We ran r²SCAN on K_Hf in hafnium diboride (HfB2) (space group P6/mmm) and found that its Bader charge of K is 0.49 e, its magnetic moment of K is 0 μB, its relaxation volume is 7.5 Å³, its shortest K-B distance is 2.56 Å and its shortest K-Hf distance is 3.13 Å.
We ran r²SCAN on K on Al's site in OsAl (space group Pm-3m) and found that its Bader charge of K is 0.45 e, its magnetic moment of K is 0 μB, its relaxation volume is 10.8 Å³, its shortest K-Os distance is 2.71 Å and its shortest K-Al distance is 3.01 Å.